Mg2Sc4Sn3Si [Amm2] / PBEsol / R(589 nm): 49.03 % / refractive index at 589 nm: 2.856 / extinction coefficient k at 589 nm: 2.747 / refractive index at 193 nm: 0.945 / extinction coefficient k at 193 nm: 2.409
Sr2Cu2CoO2Se2 [I4/mmm], (100) surface, 5.8 Å film / r²SCAN / computed energy gap: 0.0 eV
LaCu2BiO2Te2 [P4mm, tetragonal], Mg incorporated on the Bi sublattice, 1 out of 4 / r²SCAN+rVV10 / energy of substitution: -2.5 eV
Mg2BiPO6 [Cmcm], Ge substituting for Bi, 1 in 4 / HSE06 / computed widest band gap in the vicinity of the Fermi level: 2.403 eV / computed HOMO-LUMO gap: 2.403 eV / M_tot per cell: 1 Bohr magnetons / maximum atom-resolved spin moment: 0.198 Bohr magnetons
Y2NO [R-3m, rhombohedral] / PBEsol / volume: 14 Å^3/atom
RuIr5 [Cmmm, orthorhombic] / r²SCAN / lattice parameter a: 3.832 Å / lattice parameter b: 11.50 Å / c: 3.833 Å
CoNiCu6 [P3m1, trigonal] / SevenNet-l3i5 (machine-learned potential) / ΔHf: 0.0 eV/atom
In2Ga3PSb4 [R3m, rhombohedral] / PET-OMat-S (machine-learned potential) / elastic stiffness coefficient c44: 20.36 GPa / Poisson's ratio (Hill): 0.275 / empirical Vickers hardness estimate: 3.400 GPa / longitudinal sound speed in the polycrystalline material: 3.744 km/s / shear sound speed (polycrystalline): 2.087 km/s / Debye temperature derived from elastic moduli: 220.9 K
La6YS8 [I4/mmm, tetragonal] / HSE06 / DOS within ~0.4 eV of EF: 0.361 states/eV per atom
La3Rh18GaSi11 [C2] / rev-vdW-DF2 / DOS within ~0.4 eV of EF: 0.376 states/eV per atom
LaScTl2Se4 [P2/m, monoclinic], Cd incorporated on the Sc sublattice, 1 out of 4 / optB86b-vdW / computed widest band gap in the vicinity of the Fermi level: 0.686 eV / computed HOMO-LUMO gap: 0.000 eV
Sn5Ge7 [P3, trigonal], In incorporated on the Sn sublattice (next to 1 Ge and 3 Sn), 1 out of 15 / r²SCAN+SOC / DOS within ~0.4 eV of EF: 0.117 states/eV per atom
WCoGe2Si2 [P4/mmm, tetragonal] / HSEsol+SOC / DOS within ~0.4 eV of EF: 0.175 states/eV per atom
Sr3ZnPtO6 [R-3c, rhombohedral], Sb incorporated on the Pt sublattice, 1 out of 4 / mBEEF (remark: doubtful: it includes the strain energy of another functional's geometry) / energy of substitution: -0.7 eV
Sn2CdHgS4 [P2/m, monoclinic] / vdW-DF-C09 (remark: doubtful: it includes the strain energy of another functional's geometry) / mixing energy relative to SnHgS2 and SnCdS2 in the P-3m1 structure: 161.2 meV/atom
(110) CrMnCoSi surface [F-43m, cubic], 5.9-Å-thick slab / PBEsol (remark: doubtful) / computed energy gap: 0.0 eV
Mg3Pd5AuZn3 [Imm2, orthorhombic] / PBEsol / shear sound speed (polycrystalline): 2.452 km/s / Debye temperature derived from elastic moduli: 333.1 K
Ga6Al2AsSb7 [Cm, monoclinic], Sn incorporated on the Sb sublattice (site 2 of 7), 14.3% Sn doping / HSE06 / computed HOMO-LUMO gap: 0.000 eV
Heusler TiCu2Al / LDA / DOS within ~0.2 eV of EF: 0.425 states/eV per atom / mean Fermi speed: 4.975 10⁵ m/s
monazite lanthanum chromate(V), N incorporated on the O sublattice (site 1 of 4), 1 out of 16 / HSE06 / computed HOMO-LUMO gap: 2.303 eV / M_tot per cell: 3 Bohr magnetons / maximum atom-resolved spin moment: 0.821 Bohr magnetons
YSc4InN6 [Pm], C substituting for N (next to 1 In, 3 Sc and 2 Y), 1 in 12 / vdW-DF-C09 (remark: doubtful) / M_tot per cell: 0.230 Bohr magnetons / maximum atom-resolved spin moment: 0.076 Bohr magnetons
In6Al3GaP10 [C2, monoclinic] / r²SCAN / average electron effective mass: 0.16 m0
(110) ordered Mg0.5Zn0.5Te surface [I-42d, tetragonal], 6.7-Å-thick slab / r²SCAN+rVV10 / ionization energy: 5.7 eV
In2NP [P3m1], Si substituting for In (site 2 of 6), 1 in 18 / PBEsol (remark: doubtful) / energy of substitution: -1.4 eV